Calculations on copper cluster containing 5 atoms, supported on silver(111) (unreacted with the surface) with r2SCAN+rVV10 (remark: this method missed its lab check) yield an energy of the heaped or upright form less the flat-lying form of 0.30 eV.
With PBEsol, we obtain for magnesium cluster containing 4 atoms, supported on tungsten(110) (unreacted with the surface) (remark: the same calculation in r2SCAN+rVV10 missed its lab check) an energy of the heaped or upright form less the flat-lying form of 1.60 eV.
Calculations on Mo2 adsorbed on the fluorinated α-Al2O3(0001) surface with 15.3 bridging F atoms per nm² (unreacted with the surface) with rev-vdW-DF2 (remark: the same calculation in r2SCAN+rVV10 missed its lab check) yield an energy of the heaped or upright form less the flat-lying form of 0.01 eV.
With RPBE, we obtain for a 5-atom Mn cluster on Cu(111) (unreacted with the surface) (remark: the same calculation in r2SCAN+rVV10 missed its lab check) an energy of the heaped or upright form less the flat-lying form of 0.42 eV.
Calculations on a 2-atom Au cluster on bare TiN(100) (unreacted with the surface) with RPBE (remark: the same calculation in r2SCAN+rVV10 missed its lab check) yield an energy of the heaped or upright form less the flat-lying form of 0.43 eV.
With PBEsol, we obtain for a 5-atom Pt cluster on bare ZrN(100) (unreacted with the surface) (remark: the same calculation in r2SCAN+rVV10 missed its lab check; a larger cell may hold a lower, longer shape) an energy of the heaped or upright form less the flat-lying form of -0.52 eV.
Calculations on a 5-atom Ag cluster on monolayer WS2 (unreacted with the surface) with PBEsol (remark: the same calculation in r2SCAN+rVV10 missed its lab check; the flat form isn't level) yield an energy of the heaped or upright form less the flat-lying form of 0.03 eV.
With rev-vdW-DF2, we obtain for Cu_2 cluster supported on a MoSe2 monolayer (unreacted with the surface) (remark: the same calculation in r2SCAN+rVV10 missed its lab check) an energy of the heaped or upright form less the flat-lying form of -0.10 eV.